Computed values

Cr2Te3 [R-3], -0.5% biaxial strain in the (11-20) plane; GGA-PBEsol; a-axis length 6.748 Å; cell parameter along the c axis 17.83 Å; density ρ 6.868 g cm⁻³; mean NN distance 2.678 Å; shortest center-to-vertex distance in the Cr coordination polyhedron 2.673 Å; distance from Cr to its farthest first-shell neighbor 3.042 Å; vs lab value: unstrained Cr2Te3 (P-31c): density = 7 g/cm³
BiSbSeTe2, 2D sheet; GGA-PBE; a-axis length 4.277 Å; mean NN distance 3.033 Å; vertical distance between the top and bottom atoms 7.190 Å
orthorhombic B2NAs [Pmm2]; rev-vdW-DF2; a-axis length 2.911 Å; cell parameter along the c axis 5.214 Å; density ρ 3.384 g cm⁻³; mean NN distance 1.589 Å
trigonal ordered HfS0.5Se0.5Te [P3m1], P3m1 ordered phase, 40% dissimilar pairs; PBE+D3(BJ); a-axis length 3.762 Å; cell parameter along the c axis 12.63 Å; density ρ 7.758 g cm⁻³; mean NN distance 2.689 Å
tetragonal PdNiZn2 [P4/mmm], under uniaxial strain of +1.6% in the [110] direction; GGA-PBE; a-axis length 3.060 Å; cell parameter along the c axis 5.716 Å; density ρ 9.179 g cm⁻³; mean NN distance 2.554 Å; shortest center-to-vertex distance in the Pd coordination polyhedron 2.637 Å; distance from Pd to its farthest first-shell neighbor 3.060 Å
monoclinic ordered NaSbTe0.5Se1.5 [Pm], (001)-plane biaxial strain: -2%; GGA-PBEsol; a-axis length 7.050 Å; b-axis lattice constant 4.076 Å; cell parameter along the c axis 7.641 Å; density ρ 5.199 g cm⁻³; mean NN distance 2.887 Å; shortest center-to-vertex distance in the Na coordination polyhedron 2.914 Å
CoNi3Si4 [Pm]; GGA-PBE; a-axis length 5.202 Å; b-axis lattice constant 3.255 Å; cell parameter along the c axis 5.715 Å; density ρ 5.960 g cm⁻³; mean NN distance 2.279 Å; conventional unit cell angle β 90.14 degrees
tetragonal TiWCr2C2 [P4mm]; GGA-PBEsol; a-axis length 3.021 Å; cell parameter along the c axis 7.005 Å; density ρ 9.344 g cm⁻³; mean NN distance 1.980 Å; shortest center-to-vertex distance in the W coordination polyhedron 2.098 Å; distance from W to its farthest first-shell neighbor 2.136 Å